## WCu₂O₄ in P1̄, Ca_{Cu} (site 1 of 5), 1-in-8 replacement
vdW-DF results
remark: doubtful: it includes the strain energy of another functional's geometry
substitutional energy: -4.19 eV

## Ti₂GeO₆ in P4₂/mnm, Bi_{Ti}, 1-in-8 replacement
PET-OMat-S (machine-learned potential) results
substitutional energy: 7.10 eV

## stannite CdCu₂GeTe₄, Rh_{Cd}, 1-in-4 replacement
DFT-HSE06 results
remark: doubtful: it includes the strain energy of another functional's geometry
substitutional energy: 1.54 eV

## Sn₅Ge₇ in P3, Bi_{Sn} (next to 1 Ge and 3 Sn), 1-in-15 replacement
r²SCAN+SOC results
remark: doubtful: it includes the strain energy of another functional's geometry
substitutional energy: 0.73 eV